Co4NiCu3 (space group R-3m), at 5 GPa / EAM (force field) / mean atomic volume 11.0 A^3/atom
NiAu (space group R-3m, no. 166), on the lattice of PdAu / DFT (LDA) / magnetization M 0.24 Bohr magnetons per atom
MnFeCo20Cu2 (space group Amm2, no. 38) / SevenNet-0 (machine-learned potential) / lowest optical phonon frequency at Γ (imaginary shown as negative) 32.67 cm^-1
Sr2CoPd3Ge4 (space group P-4m2) / DFT-r2SCAN / theoretical band gap 0.00 eV